We ran PBE on NbMnRu2 in Fm-3m and found that its magnetic moment per atom is 1.02 Bohr magnetons per atom.

We ran r²SCAN on GdNi2B2C in I4/mmm and found that its shear modulus of elasticity is 80 GPa and its modulus of elasticity in tension is 211 GPa.

We ran PBE on LaSe3 in Pm-3m and found that its E_f is -0.94 eV per atom.

We ran a test of r²SCAN+rVV10's magnetic order (no splitting calculated) on Gd₂CBr in P6₃/mmc and found that its mean altermagnetic spin-splitting energy calculated with the HSE06 hybrid functional is 0.000 eV.

We ran r²SCAN on ordered Cs₀.₅Rb₀.₂₅K₀.₂₅O in C2 and found that its E_f is -1.12 eV per atom.

We ran HSE06 on RhSBr₅ in P1̄ and found that its computed bandgap energy is 2.47 eV.

We ran r²SCAN+rVV10 on NaGeBr3 in Cmc21 and found that its density is 4.03 g cm⁻³, its energy relative to competing phases is 24 meV per atom and its cohesive energy per atom is 2.96 eV per atom.

We ran r²SCAN on Ca₄Pd₃Pt₃Be₂ in R3̄m and found that its E_f is -0.79 eV per atom.

When LiScO₂ in I4₁/amd is calculated with r²SCAN, the average volume per atom is 10.2 Å^3/atom.

We ran HSE06 on ordered CsGa₀.₅Al₀.₅H₂ in Amm2 and found that its computed smallest direct gap is 1.51 eV.

Experiment gives Zr6CoAl2 (P-62m) a density of 6.08 g/cm³ (β1-K2UF6 type, X-ray density, X-ray powder diffraction). We ran r²SCAN on Zr6CoAl2 in P-62m and found that its density is 6.04 g cm⁻³, its energy relative to competing phases is 9 meV per atom, its cohesive energy per atom is 5.45 eV per atom and its DOS at the Fermi level is 0.99 per eV per atom.

When Ruddlesden-Popper Ba₂SnO₄ in I4/mmm is calculated with PBE, the magnetic moment per atom is 0.00 Bohr magnetons per atom.

We ran r²SCAN on K₂GdO₃ in P2/m and found that its computed bandgap energy is 2.10 eV.

When Th₃RuPt₂Al₃ in P6̄2c is calculated with r²SCAN, the density is 11.18 g cm⁻³, the energy relative to competing phases is -5 meV per atom, the cohesive energy per atom is 6.14 eV per atom and the DOS at the Fermi level is 0.54 per eV per atom.

When Ca₄FeO₅ in R3̄m is calculated with r²SCAN+U, the highest magnetic moment on any atom is 3.56 μB.

When Li₂BaCr₂O₈ in R3̄ is calculated with r²SCAN, the magnetic moment per atom is 0.00 Bohr magnetons per atom.

When UNiSi3 in Cmmm is calculated with r²SCAN, the E_f is -0.52 eV per atom.

When Li₄Fe₆O₁₁ in C2 is calculated with HSE06, the average volume per atom is 11.8 Å^3/atom.

We ran r²SCAN+rVV10 on ScPtP in F-43m and found that its shear modulus of elasticity is 50 GPa and its modulus of elasticity in tension is 135 GPa.

We ran r²SCAN on LiFeCoGe in F4̄3m and found that its computed bandgap energy is 0.00 eV.

We ran r²SCAN on La₂Co₆Ni₁₁C₃ in R3̄m and found that its E_f is 0.01 eV per atom.

When elpasolite Rb₂NaScF₆ is calculated with r²SCAN0, the E_f is -3.67 eV per atom.

When Be₂(BO₃)Br in C2 is calculated with r²SCAN+rVV10, the magnetic moment per atom is 0.00 Bohr magnetons per atom.

We ran HSE06 on CaHg2F6 in P-62m and found that its computed bandgap energy is 3.63 eV.

When Co2TeO6 in P312 is calculated with r²SCAN+U, the highest magnetic moment on any atom is 3.03 μB, the saturation magnetization is 0.00 T and the ferromagnetic stabilization energy relative to the lowest competing magnetic order is -38 meV per magnetic atom.

We ran PBE on Th₃Ni₃Sb₄ in I4̄3d and found that its density is 10.08 g cm⁻³, its energy relative to competing phases is -179 meV per atom and its cohesive energy per atom is 5.31 eV per atom.

We ran r²SCAN on bazirite (BaZrSi₃O₉) and found that its computed smallest direct gap is 5.40 eV.

When (H₃O)K₂(HSO₄)(SO₄)·H₂O in P1 is calculated with r²SCAN, the magnetic moment per atom is 0.00 Bohr magnetons per atom.

We ran r²SCAN on HfPtCu in Cmcm and found that its magnetic moment per atom is 0.00 Bohr magnetons per atom.

When epsilon-Tm₂S₃ is calculated with PBE, the shear modulus of elasticity is 30 GPa and the modulus of elasticity in tension is 78 GPa.

When LiB2H7 in I-4 is calculated with PBE, the average volume per atom is 12.5 Å^3/atom.

We ran r²SCAN+U+rVV10 on kieserite-type MnSeO₄·H₂O and found that its computed bandgap energy is 2.63 eV.